ZrC8 [P6/mmm] by r2SCAN (remark: the magnetic order is undecided) -> magnetic moment 0.00 μB per atom
Sc<sub>3</sub>HfN [P6<sub>3</sub>/mmc, hexagonal] by r2SCAN -> magnetic moment 0.00 μB per atom